* amorphous Ga-Zn-O with Ga:Zn = 1:1, Ga atom (bonded to 4 O; 3.68 Å from the defect) at interstitial H (charge -1; as H on metal; nearest metals Zn at 1.7 Å, Zn at 1.7 Å, Ga at 2.6 Å, Ga at 3.0 Å and Zn at 3.4 Å): HSE06 on r2SCAN geometries (remark: such values missed their lab check; a learned potential made the glass; the structure isn't a minimum in HSE06; usually not the lowest form at this charge) quadrupole coupling C_Q of ⁷¹Ga -11.6 MHz
* zinc-blende GaAs [F-43m], Ga on As's site next to a vacancy of As, net spin 1 μB at charge 0 and 0 μB at charge -1, in a metastable form at charge -1: DD-r2SCAN (remark: such values missed their lab check) emission width at 0 K (electron capture at charge 0) 0.13 eV, emission width at 0 K (hole capture at charge -1) 0.12 eV
* Al3Zr [I4/mmm], free-standing 1.15 nm diameter [100] nanowire, D023 structure, 24 atoms per repeat, as Al18Zr6: PBEsol on rescaled r2SCAN geometries (remark: functionals differ widely on its moments) density of states at the Fermi level 0.815 states/(eV atom)
* GaN, In_{Ga}-F_{N} complex, charge +1, spin 1/2, about Cs symmetry, nucleus: N with 3 Ga at 1.92 Å and 1 In at 2.12 Å, 2.12 Å from the atom with the most spin: r2SCAN on HSE06 geometries (remark: this charge is never the stable one; in a test radical the isotropic part was over 25% off the all-electron value) isotropic ¹⁴N hyperfine coupling a 29.0 MHz, axial ¹⁴N hyperfine coupling b (A∥ = a + 2b) 4.13 MHz
* ordered Hf0.5Zr0.5O2 [No. 7], Rh_{Hf} defect, net spin 1 μB at charge -2 and 0 μB at charge -3, in a metastable form at charge -2: HSE06 (remark: such values missed their lab check) emission width at 0 K (electron capture at charge -2) 0.52 eV
* (101) surface of α-cristobalite SiO2 with 4.9 Q³ silanols/nm², band of the O-H stretch of weakly hydrogen-bonded OH bonded to Si and Zr (one mode per cell) at the reacting site after the step Zr-O-H* + HfCl4 → Zr-O-HfCl3* + HCl (earlier: ZrCl4 binds at O-H and loses Cl as HCl, then H2O replaces the grafted group's Cl with OH, releasing HCl (three times)), 1.6 nm² cell: PBEsol (remark: such values missed their lab check in r2SCAN+rVV10; the product may have lower forms) harmonic wavenumber 3456 cm-1
* initially bare cubic TaN(100), then modified (N replaced by 3 F: 5.2 per nm²), recoil ejection of F from the surface, kick along the outward normal to the F atom, which has 2 F-Ta bonds to the surface and is outermost, 0.77 nm² cell at 0 K: r2SCAN mean length of its F-Ta bonds to the surface (before the kick) 2.16 Å, Bader charge of the kicked F (before the kick) -0.74 e, mean Bader charge of the Ta bonded to it (before the kick) 1.33 e
* indium substituting for aluminum near the interface of amorphous Al2O3 on amorphous InGa3Zn2O8, 0.1 Å into the amorphous InGa3Zn2O8 from interface 1, at a site bonded to 5 O, Fermi level at the VBM of amorphous InGa3Zn2O8, against tetragonal In and fcc Al: HSE06 (remark: one site in one model; a hybrid's energy for a metal is a doubtful reference; not checked against measurements) formation energy (charge 0) 4.88 eV
* Si0.5Ge0.5(100)(2×1) surface with one chlorine atom bonded to each end of every dimer, Cl atom (in CH3AlCl; bonded to Al) of reacted AlMe2Cl (split into CH3AlCl2 (with Cl from the slab, on Cl) and CH3 (on Si)), coverage 0.82 per nm²: PBEsol ΔSCF on r2SCAN+rVV10 geometries (remark: not checked against measurements; one random arrangement of the alloy; other products may be lower) core-level Cl 2p3/2 binding-energy shift (relative to Cl bonded to Al in gaseous AlMe2Cl) -1.16 eV
* the gas-phase ligand exchange SiH2(CH2CH3)(N(CH3)2) + Zn(C2H5)2 → SiH(CH2CH3)2(N(CH3)2) + ZnH(C2H5): ωB97M-V//ωB97X-D3(BJ) Eckart tunneling factor at the highest transition state (100 °C) 1, Eckart tunneling factor at the highest transition state (200 °C) 1, Eckart tunneling factor at the highest transition state (300 °C) 1, Eckart tunneling factor at the highest transition state (400 °C) 1
* cleavage of MoBr4* into MoBr3* + Br* on a tetragonal MoSi2(112) slab terminated by Si and pre-covered by 6.5 CH3 per nm², 1.24 nm² cell: harmonic transition-state theory on optB88-vdW//rev-vdW-DF2 (remark: the same calculation in rev-vdW-DF2 missed its lab check on clean surfaces' barriers; the layer has a lower arrangement that the search missed; the surface itself rearranges; the layer rearranges into a higher form than its reference, and a lower one may exist; may include a further rebuilding of the surface; may be too fast, as any rise to the separated fragments isn't counted) log10 of the reaction probability per collision from the gas (300 °C, if the layer doesn't block it) -13.0
* hexagonal Ru [No. 194], Al-N pair (Al on Ru's site and interstitial N), 96-site supercell, 3.36 Å apart, sharing 3 host neighbours, N beside 6 Ru: PBEsol on rescaled r2SCAN geometries (remark: not checked against measurements; the interaction reaches far, so further shells and periodic images may matter) binding energy (positive if they attract) 0.192 eV